Calculated properties

3C-SiC (F-43m) with Tl on 3.12% of the Si sites (1.5×10²¹ cm⁻³), periodic array of neutral dopants, at the undoped r2SCAN lattice, no spin-orbit coupling / LAK on r2SCAN geometries (remark: not checked against measurements) / calculated host Eg without dopants: 2.134 eV
the reactant complex of the gas-phase protolysis Ga(CH3O)(CH3)2 + CH3OH → Ga(CH3O)2(CH3) + CH4, singlet / r2SCAN-D4//ωB97X-D3(BJ) (remark: not checked against measurements) / relative enthalpy at 298 K (vs. separated reactants): -62.8 kJ mol⁻¹
α-aluminium oxide, C_O-Ga_Al pair, charge +3, spin 1/2, about C1 symmetry, nucleus: O with 3 Al at 1.82 to 1.96 Å and 1 Ga at 1.91 Å, 2.69 Å from the atom with the most spin / r2SCAN on HSE06 geometries / quadrupolar coupling constant χ of oxygen-17: 2.57 MHz / Voronoi atomic spin population ρ: 0.038 electrons
product complex of the gas-phase protolysis Cu(P(CH3)3)(acac) + HI → Cu(P(CH3)3)I + Hacac, singlet; Hacac: acetylacetone (enol), acac: acetylacetonate / r2SCAN-D4//ωB97X-D3(BJ) (remark: not checked against measurements) / relative enthalpy at 298 K (vs. separated reactants): -100.9 kJ mol⁻¹
tetragonal (P42/nmc) Hf0.5Zr0.5O2 with Sr on 3.12% of the cation sites and compensating vacancies on 1.56% of the O sites, clamped to the polar phase's (111) plane at -2% biaxial strain, in its own lowest orientation, one quasi-random Zr16Hf15SrO63 cell / DFT (PBEsol) (remark: the same calculation in r2SCAN+rVV10 missed its lab check; the tetragonal cell is distorted, and is tetragonal only on average) / energy above the polar Pca2_1 film: 10.6 meV per formula unit
O-covered Nb(110) at a coverage of 6.5 O atoms/nm², starting from the clean surface, reaction O(g) → O(surface), simulation cell with a 0.92 nm² cross-section parallel to the surface / rev-vdW-DF2//r2SCAN+rVV10 (remark: r2SCAN+rVV10 missed its lab check) / integral reaction energy at this coverage, averaged from zero coverage: -8.00 eV
zinc-blende ZnSe (F-43m), Ti on Zn's site, net spin 0 μB at charge +2 and 1 μB at charge +1 / DD-r2SCAN (remark: such values missed their lab check) / full width at half maximum of the emission band at 0 K for electron capture at charge +2: 0.24 eV
SiO2 on Si0.5Ge0.5(001) pseudomorphic to Si, Ge atom (bonded to 2 Si at 2.36 to 2.37 Å and 2 Ge at 2.39 to 2.42 Å; 2.7 Å from the defect's centre; 7.8 Å into the Si0.5Ge0.5 from the interface) at interstitial H (charge -1; 7.9 Å into the Si0.5Ge0.5 from the interface) in a stack / PBEsol ΔSCF on HSE06 geometries (remark: atoms' shifts narrowly missed their lab check; one small model of the interface; the alloy is an ordered stand-in) / Ge 2p core-level shift relative to the same atom in the defect-free structure: -0.40 eV / initial-state term of ΔEB(Ge 2p) relative to the same atom in the defect-free model: -0.36 eV / ΔEB^final(Ge 2p), screening term only, vs. the same atom without the defect: -0.04 eV
elementary step Si2H6* → SiH3SiH2* + H* on NbSi2(10-12) (Si termination) with N(CH3)2 pre-adsorbed at 3.9 per nm², 1.53 nm² of surface per periodic cell / rev-vdW-DF2 (remark: the layer rearranges into a higher form than its reference, and a lower one may exist) / dTS(Si-H), breaking bond: 1.92 angstrom / absolute value of the transition-state imaginary frequency, frozen slab: 77 cm-1 / transition-state net Bader charge of the adsorbate: -0.64 e / ZPE correction to Ea,fwd: -0.03 eV
gaseous Mn(iPr-amd), name: (N,N'-diisopropylacetamidinato)manganese / binary-encounter-Bethe (BEB) theory on G0W0 levels//ωB97X-D3(BJ) (remark: not checked against measurements) / maximum total EI cross section: 31.2 Å² / energy of the electron-impact ionisation cross-section maximum: 74 eV
β-Ga2O3 (C2/m) with substitutional Lu_Ga at a concentration of 1.6×10²¹ cm⁻³ (4.17% of Ga sites), uncharged dopants in a regular array, each next to 6 oxygen atoms, r2SCAN lattice as before doping, mirror-only site symmetry, SOC ignored / TASK on r2SCAN geometries (remark: not checked against measurements) / M_rms·V_cell for dopant scattering of electrons (q = 0.67 Å⁻¹, states 1.21 eV from Ec): 46 eV Å³
HfO2-on-SiO2 dielectric stack on the (001) surface of silicon, Hf atom (bonded to 7 O at 2.07 to 2.30 Å; 4.0 Å into the amorphous HfO2 from the SiO2/HfO2 interface nearest the channel's upper face) in a stack / PBEsol ΔSCF on HSE06 geometries (remark: atoms' shifts narrowly missed their lab check; one small model of the interface; a final state kept from drawing electrons into an empty level; the frozen core made Hf's shifts 21% too large in test molecules) / hafnium 4f binding energy minus its average over the interior of the amorphous HfO2 layer: 0.06 eV / initial-state contribution to the Hf 4f core-level shift relative to the mean line inside the amorphous HfO2: 0.07 eV / final-state part of the Hf 4f CLS (vs. a-HfO2 interior mean): -0.01 eV
amorphous HfO2 surface at a coverage of 6.7 OH per nm², N atom (bonded to 2 C and Mo; accepting an H bond from O) of intact adsorbed Mo(NMe2)4, θ = 0.84 nm⁻² / HSE06 ΔSCF on r2SCAN+rVV10 geometries (remark: its lab check passed, but had no case like this; one small patch, and a learned potential made the glass; a lower magnetic state wasn't used; at best metastable, as a reacted form is lower) / binding energy Eb of the nitrogen 1s level with respect to the vacuum level of the surface without adsorbates (calibrated to one measured line): 402.26 eV
solid Rh(C12H15Si)(cod) (C12H15Si has SMILES C[Si](C)(C)[c-]1ccc2ccccc21), molecular crystal, space group Pbca, 8 formula units per primitive cell, hypothetical packing copied from the Co analogue / rev-vdW-DF2 / density: 1.499 g/cm^3 / shortest unit-cell edge: 6.579 angstrom / middle lattice constant: 17.365 angstrom / longest unit-cell edge: 30.901 angstrom
wurtzite aluminium nitride (P63mc, hexagonal), Sc_Al-N_i pair, charge +1, spin 1, about Cs symmetry, nucleus: Al with 4 N at 1.86 to 1.94 Å, 4.41 Å from the atom with the most spin / DD-PBE0 on HSE06 geometries / ²⁷Al quadrupolar coupling constant: -4.46 MHz / Voronoi atomic spin population ρ: 0.003 electrons
4H-SiC (P63mc), B on C's site next to Mg on Si's site, 4H polytype, charge -1, on the C site with 4 Si at 1.89 Å and the Si site with 4 C at 1.89 to 1.90 Å, atom: Mg with 3 C at 2.05 to 2.06 Å and 1 B at 2.31 Å, part of the defect / r2SCAN meta-GGA / ground-state q_Bader(Mg): 1.54 e
amorphous In-Ga-Zn oxide (In:Ga:Zn = 1:3:6), Ga atom (bonded to 4 O; 3.77 Å from the defect) at an O vacancy (charge +2; the missing O was bonded to 1 Ga and 3 Zn; nearest metals Ga at 2.0 Å, Zn at 2.1 Å, Zn at 2.7 Å, Zn at 2.8 Å and Ga at 3.4 Å) / r2SCAN meta-GGA (remark: such values missed their lab check; a learned potential made the glass; the sign means little, as η is near 1) / NQCC C_Q for Ga-71: -12.8 MHz / electric field gradient asymmetry parameter: 0.99
Mn in place of Ru at the RuAl(110) / 3C-SiC(111) (Si-terminated) coincidence interface, area per solute 1.64 nm², supercell with 13:20 surface cells, rotation angle 16.1°, in-plane strains in SiC of 0.8% and -1.3% / RPBE (remark: not checked against measurements; an idealized interface, with no sites tried inside the SiC) / energy of the solute at its most stable segregation site minus that on a substitutional site in bulk RuAl: -0.16 eV
wet-etch reaction in which liquid water breaks the Ge-Ge bond of germanium modeled as a Ge(GeH3)(OH)F-GeH3 cluster, extra explicit H2O: 3, medium: pure water, mechanism: associative / ωB97M-V/SMD//B3LYP-D4 (remark: this method missed its lab check) / electronic energy ΔE of the prereaction complex referenced to the free reactants: -34.9 kJ mol⁻¹ / E_elec rel. to isolated reactants (TS1, Ge-O formation, 2 × H transfer): 26.3 kJ mol⁻¹ / electronic energy of formation of the first intermediate (adduct) from the isolated reactants: 14.3 kJ mol⁻¹ / electronic energy of TS2 (Ge–Ge bond cleavage) relative to separated reactants: 90.2 kJ mol⁻¹ / ΔEel(separated reactants → IM2, bond broken and new group on the central atom): 86.9 kJ mol⁻¹ / E_elec(TS3, H transfer) − ΣE_elec(isolated reactants): 91.1 kJ mol⁻¹
ferroelectric orthorhombic (Pca2_1) ZrO2 with 3.12% uncompensated oxygen vacancies (per O site), Zr32O62 supercell of a (001) film at +2% biaxial strain, uniform switching path through Pbcm with oxygen crossing the cation planes / DFT (PBEsol) (remark: not checked against measurements) / barrier height for polarization switching: 108.1 meV per formula unit / energy difference between the reversed and initial states at fixed dopant positions: 2.3 meV per formula unit / spontaneous polarization Ps (half the switched charge along c): 66.0 μC cm⁻²
lattice diffusion of Si in Mo / RPBE (remark: the same calculation in r2SCAN missed its lab check) / relative energy of substitutional Si, referenced to the most stable Si state there: 0.00 eV / energy of the Si–vacancy complex on Mo sites above the most stable Si configuration there: 2.60 eV
amorphous Ga-Zn mixed oxide with a molar Ga-to-Zn ratio of 5:1, O atom (neighbours Ga at 1.80 Å (which has 4 O), Ga at 1.87 Å (5 O), Ga at 2.12 Å (6 O)), pristine, quenched model 7, 1 eV broadening, energies calibrated against the measured ZnO peak / LAK with a full core hole on r2SCAN geometries (remark: such values missed their lab check; a learned potential made the glass) / E_onset (O K-edge, σ = 0.25 Mb): 532.46 eV / O K-edge XAS centroid (528–548 eV): 538.82 eV / O K-edge XAS peak position (1st of 3 peaks): 535.0 eV / O K-edge absorption peak energy (2nd of 3 peaks): 540.6 eV / O K-edge XANES peak position (peak 3 of 3): 544.8 eV
amorphous indium gallium zinc oxide with an atomic ratio of In:Ga:Zn = 1:2:1, O atom (bonded to 1 In, 1 Ga and 1 Zn at 1.82 to 2.09 Å), defect-free quenched configuration #6 / r2SCAN meta-GGA (remark: such values missed their lab check; a learned potential made the glass) / ¹⁷O C_Q: 4.87 MHz / electric field gradient asymmetry parameter: 0.44
H in place of one Si atom 2.6 Å below the Si/Ti-terminated Ti5Si3(0001) surface, H sits at the side of the vacancy, whose formation is included / r2SCAN+rVV10 on rescaled rev-vdW-DF2 geometries (remark: the same calculation in rev-vdW-DF2 missed its lab check on pure metals; the slab may have a lower magnetic state) / replacement energy of Si by H, with ½ H2(g) as the H source and solid Si as the Si reservoir: 2.70 eV / E_segr from a like site at 5.1 Å depth to this site (negative if exothermic): -0.42 eV